First-principles data

Crystal; Space group; System; Functional; Remark; Total magnetic moment per atom [μ_B/atom]
RuHf₃Ba₄O₁₂; P4/mmm; -; DFT-PBEsol; -; 0.1
NdAs₂O₄Cl; P4/mmm; -; sX-LDA; -; 0.4
W₃VO₈; Immm; -; mBEEF; -; 0.0
NpS; Fm-3m; +1.6% biaxial strain in the (001) plane; DFT-HSE06; doubtful: the cells may be in different spin or electronic states, so their differences needn't come from the stated change; 2.2
V4IrNi3; R-3m; at 3 GPa; DFT-PBEsol; -; 0.1
RuCo₃Eu₂Si₄; C222; -; DFT-r2SCAN; -; 1.4
FeCo2PtN; P4/mmm; +2% biaxial strain in the (001) plane, other dimensions held; TPSS; -; 1.3
GaCo₇; I4/mmm; -; DFT-HSE06; -; 1.6
Ni₁₄PtFe; Amm2; -0.75% biaxial strain in the (100) plane; DFT-r2SCAN; -; 0.9
infinite-layer NiYO₂; P4/mmm; -; DFT-r2SCAN; doubtful; 0.2
WFeO₄; P-1; -; optPBE-vdW; -; 0.7
CuMoO₄; Cmmm; -; HSE12s; -; 0.2